Computed values

O vacancy with added F near the amorphous HfO2/amorphous InGa3Zn2O8 interface, at a depth of 0.7 Å in amorphous InGa3Zn2O8 from interface 2; r2SCAN meta-GGA (remark: one site in one model; shallow levels aren't counted); stable charge across the gap of amorphous InGa3Zn2O8 1 e
O vacancy with added H near the amorphous Al2O3/amorphous InGa3Zn2O8 interface, at a depth of 1.1 Å in amorphous InGa3Zn2O8 from interface 1; r2SCAN meta-GGA (remark: one site in one model; shallow levels aren't counted; the passivant doesn't stay bonded at the defect; includes a wider rearrangement of the stack); stable charge across the gap of amorphous InGa3Zn2O8 3 e